Ga7Co8Ge5 in P3m1, #156 by r²SCAN => density 8.23 g/cm³, energy above competing phases 38 meV/atom, cohesive energy 3.97 eV/atom, states at Fermi level 0.57 per eV per atom